Calculated properties

formula & space group & system & functional & vacuum work function [eV] \\
\hline
L12 Zr$_3$Al & - & (111) slab, terminated by Zr$_3$Al over Zr$_3$Al & DFT-r2SCAN & 4.11 \\
manganese gallium carbide Mn$_6$Ga$_2$C & P4/mmm, No. 123 & (101) slab, terminated by MnGa over 2 Mn & DFT-r2SCAN & 4.00 \\
yttrium silicide Y$_5$Si$_4$ & P2$_1$/c, No. 14 & (100) slab, terminated by Si over Y and Y & DFT-r2SCAN & 4.53 \\
Ba4Y2Cu5FeO14 & Cmmm & (130) surface, ending in half a plane of O over O, O, O, BaCu and YFe & DFT-r2SCAN & 4.83 \\